Simulation summary

The model's 27 Al atoms bonded to four O in the amorphous Al2O3 in a stack of amorphous Al2O3 on monolayer MoS2 was studied in PBEsol on HSE06+D3(BJ) geometries (remark: atoms' shifts narrowly missed their lab check; one small model of the interface; the frozen core made Al's shifts 12% off in test molecules), where its average initial-state aluminum 2p core-level binding energy shift with respect to the mean line position within the amorphous Al$_2$O$_3$ equals -0.08 eV, its minimum Al 2p binding-energy shift in the initial-state approximation, referenced to the mean line inside the amorphous Al$_2$O$_3$ layer equals -0.71 eV and its maximum Al 2p binding-energy shift in the initial-state approximation, referenced to the mean in the amorphous Al$_2$O$_3$ interior equals 0.83 eV.
The model's 29 Al atoms bonded to four O in the amorphous Al2O3 in a stack of cation-terminated In$_{0.5}$Ga$_{0.5}$As(001)/Al$_2$O$_3$ heterostructure was studied in PBEsol on HSE06 geometries (remark: atoms' shifts narrowly missed their lab check; one small model of the interface; the alloy is an ordered stand-in; the frozen core made Al's shifts 12% off in test molecules), where its average initial-state aluminum 2p core-level binding energy shift with respect to the mean line position within the amorphous Al$_2$O$_3$ equals -0.10 eV, its minimum Al 2p binding-energy shift in the initial-state approximation, referenced to the mean line inside the amorphous Al$_2$O$_3$ layer equals -0.79 eV and its maximum Al 2p binding-energy shift in the initial-state approximation, referenced to the mean in the amorphous Al$_2$O$_3$ interior equals 0.59 eV.
The model's 28 Al atoms bonded to four O in the amorphous Al2O3 in a stack of TiN(001)/a-Al$_2$O$_3$/TiN(001) (+5.2 O/nm²) was studied in PBEsol on r2SCAN geometries (remark: atoms' shifts narrowly missed their lab check; one small model of the interface; the stack has a lower, rebuilt form; the shift's zero is unsure by a few tenths of an eV; the frozen core made Al's shifts 12% off in test molecules), where its average initial-state Al 2p core-level shift relative to the mean line in amorphous Al$_2$O$_3$ 3 to 5.5 Å from the metal equals -0.06 eV, its minimum Al 2p initial-state CLS with respect to the average line position 3–5.5 Å from the metal in a-Al$_2$O$_3$ equals -0.75 eV and its maximum Al 2p initial-state CLS with respect to the average line position 3–5.5 Å from the metal in a-Al$_2$O$_3$ equals 0.56 eV.
The model's 22 Al atoms bonded to five O in the amorphous Al2O3 in a stack of amorphous SiO$_2$ capped with amorphous Al$_2$O$_3$ was studied in PBEsol on HSE06 geometries (remark: atoms' shifts narrowly missed their lab check; one small model of the interface; the frozen core made Al's shifts 12% off in test molecules), where its average initial-state aluminum 2p core-level binding energy shift with respect to the mean line position within the amorphous Al$_2$O$_3$ equals 0.03 eV, its minimum Al 2p binding-energy shift in the initial-state approximation, referenced to the mean line inside the amorphous Al$_2$O$_3$ layer equals -0.69 eV and its maximum Al 2p binding-energy shift in the initial-state approximation, referenced to the mean in the amorphous Al$_2$O$_3$ interior equals 0.58 eV.
Within PBEsol on r2SCAN geometries, the model's 9 Al atoms bonded to six O in the amorphous Al2O3 in a stack of amorphous Al2O3 between W(110) electrodes (remark: atoms' shifts narrowly missed their lab check; one small model of the interface; the stack has a lower, rebuilt form; the shift's zero is unsure by a few tenths of an eV; the frozen core made Al's shifts 12% off in test molecules) is found to have an average initial-state Al 2p core-level shift relative to the mean line in amorphous Al$_2$O$_3$ 3 to 5.5 Å from the metal of 0.00 eV, a minimum Al 2p initial-state CLS with respect to the average line position 3–5.5 Å from the metal in a-Al$_2$O$_3$ of -0.58 eV and a maximum Al 2p initial-state CLS with respect to the average line position 3–5.5 Å from the metal in a-Al$_2$O$_3$ of 0.66 eV.
Within PBEsol on HSE06 geometries, the model's 24 Al atoms bonded to four As in the In0.5Al0.5As in a stack of coherently strained In$_{0.5}$Al$_{0.5}$As on In$_{0.5}$Ga$_{0.5}$As(001) (remark: atoms' shifts narrowly missed their lab check; one small model of the interface; the alloy is an ordered stand-in; the frozen core made Al's shifts 12% off in test molecules) is found to have an average initial-state Al 2p core-level shift relative to the mean binding energy inside the In$_{0.5}$Al$_{0.5}$As of -0.01 eV, a lowest initial-state contribution to the aluminum 2p chemical shift from the mean peak position inside the In$_{0.5}$Al$_{0.5}$As of -0.02 eV and a highest initial-state Al 2p binding-energy shift ΔE$_B$, measured from the mean peak position inside the In$_{0.5}$Al$_{0.5}$As of 0.00 eV.
The model's 21 Al atoms bonded to five O in the amorphous Al2O3 in a stack of Al$_2$O$_3$ on (0001) GaN was studied in PBEsol on HSE06 geometries (remark: atoms' shifts narrowly missed their lab check; one small model of the interface; the glass has partly ordered; the frozen core made Al's shifts 12% off in test molecules), where its average initial-state aluminum 2p core-level binding energy shift with respect to the mean line position within the amorphous Al$_2$O$_3$ equals 0.07 eV, its minimum Al 2p binding-energy shift in the initial-state approximation, referenced to the mean line inside the amorphous Al$_2$O$_3$ layer equals -0.47 eV and its maximum Al 2p binding-energy shift in the initial-state approximation, referenced to the mean in the amorphous Al$_2$O$_3$ interior equals 0.72 eV.
The model's 15 Al atoms bonded to four N in the Al0.25Ga0.75N in a stack of Al2O3 on Al0.25Ga0.75N(0001) was studied in PBEsol on HSE06 geometries (remark: atoms' shifts narrowly missed their lab check; one small model of the interface; the glass has partly ordered; the frozen core made Al's shifts 12% off in test molecules), where its average initial-state Al 2p core-level shift relative to the mean binding energy inside the Al$_{0.25}$Ga$_{0.75}$N equals 0.00 eV, its lowest initial-state contribution to the aluminum 2p chemical shift from the mean peak position inside the Al$_{0.25}$Ga$_{0.75}$N equals -0.08 eV and its highest initial-state Al 2p binding-energy shift ΔE$_B$, measured from the mean peak position inside the Al$_{0.25}$Ga$_{0.75}$N equals 0.19 eV.